First-principles data

crystal; symmetry; case; method; remark; result
Ta₂AlC; #194; cobalt dopant on a tantalum site (Co_Ta); r²SCAN; -; "local magnetic moment on Co 1.56 μB; trace of the relaxation volume tensor -3.8 Å3; shortest Co-C interatomic distance 2.14 Å; shortest Co-Al interatomic distance 2.77 Å"
gas-phase reaction Hf(SH)4 → Hf(SH)3 + SH; -; -; PBE0-D3(BJ); not checked against measurements; "bond dissociation enthalpy (BDE) at 298 K 396.3 kJ/mol; reaction entropy at a temperature of 298 K and a pressure of 1 bar 168 J/(mol K)"
polar orthorhombic (Pca21) ZrO2 with Sc on 3.12% of the cation sites and Ta on 3.12% of the cation sites; -; stress-free, one quasi-random Zr30ScTaO64 cell; HSE06; not checked against measurements; "bulk modulus (Voigt–Reuss–Hill average) 206 GPa; shear modulus (Voigt–Reuss–Hill average) 109 GPa"
amorphous In-Ga-Zn oxide (In:Ga:Zn = 1:4:1); -; "O atom (bonded to 1 In and 2 Ga; 2.63 Å from the defect) at interstitial H (charge -1; as a hydroxyl; nearest metals Ga at 2.4 Å, Ga at 2.5 Å, Ga at 2.9 Å, In at 3.1 Å and Ga at 3.3 Å)"; r²SCAN; "such values missed their lab check; a learned potential made the glass; metals trap two of the electrons, and in HSE06 such forms are almost never as stable as charge +1"; "NQCC C_Q for ¹⁷O 5.41 MHz; quadrupole asymmetry parameter η 0.27"